When the step along [001] on the (110) surface of Mo in Im-3m (unreconstructed, one layer high) is calculated with LDA on rescaled PBEsol geometries (remark: the same calculation in r2SCAN+rVV10 missed its lab check), the edge energy per length divided by that of the step parallel to [1-11] is 1.31 and the formation energy per unit step length extrapolated to the non-interacting step limit from terrace widths between 4.4 and 13.3 Å is 222.5 meV/Å.